Crystal	Symmetry	System	Method	Remark	Result
tetragonal Co2Mo2Si2Zr3	P4/nmm, tetragonal	-	DFT (r2SCAN)	-	crystallographic density D_x 7.21 g/cm3; energy above the convex hull of competing phases 129 meV per atom; cohesive energy 5.70 eV/atom; density of states at the Fermi level 0.58 per eV per atom
(011) triclinic CrCs10FN15O5 surface	P1, triclinic	spin-paired calculation	r2SCAN+rVV10	perhaps lowered by a distortion	γ_surf 0.27 J/m²
Er2LuC2	P63/mmc	-	DFT (r2SCAN)	-	crystallographic density D_x 8.80 g/cm3; energy above the convex hull of competing phases 9 meV per atom; density of states at the Fermi level 0.29 per eV per atom
hexagonal RuSb4Y3	P63/mmc, hexagonal	-	r2SCAN+rVV10	-	average volume per atom 26.6 Å³/atom
cubic Al5Ni6Zr2	Pm-3, cubic	-	DFT (r2SCAN)	-	crystallographic density D_x 6.35 g/cm3; energy above the convex hull of competing phases 34 meV per atom; cohesive energy 5.04 eV/atom; density of states at the Fermi level 0.46 per eV per atom
rhombohedral Hf4La3N3	R-3m, rhombohedral	-	DFT (r2SCAN)	-	average volume per atom 19.9 Å³/atom
TeSe2	C2	-	r2SCAN+D4	-	crystallographic density D_x 5.36 g/cm3; energy above the convex hull of competing phases -4 meV per atom
orthorhombic BaCaSi4	Pnma, orthorhombic	-	LAK	-	theoretical electronic band gap 1.25 eV
monoclinic LiO2Ti	C2/m, monoclinic	bands: r2scan, kelvin: 600	r2SCAN+DMFT on the frontier bands at 600 K	-	instantaneous local magnetic moment along one axis from DMFT on the frontier bands 0.99 Bohr magnetons
monoclinic CuO3Ti	Cc, monoclinic	-	r2SCAN+U	-	shear modulus 54 GPa; E 146 GPa
cubic CoS	F-43m, cubic	-	r2SCAN+rVV10	-	magnetization M 0.00 μ_B/atom
orthorhombic Nb3NiSi2	Pmc21, orthorhombic	-	DFT (r2SCAN)	-	average volume per atom 15.1 Å³/atom
trigonal Be2C2Ta	P-3m1, trigonal	-	DFT (r2SCAN)	-	magnetization M 0.00 μ_B/atom
Al2WN4	I-42d	-	DFT (r2SCAN)	-	average volume per atom 11.9 Å³/atom
cubic As4Mn4Ni3	P-43m, cubic	-	DFT (r2SCAN)	-	heat of formation -0.43 eV/atom
monoclinic Fe2PdSb6	P21, monoclinic	-	r2SCAN+rVV10	-	maximum phonon frequency ω_max at the Gamma point (no NAC) 271 cm⁻¹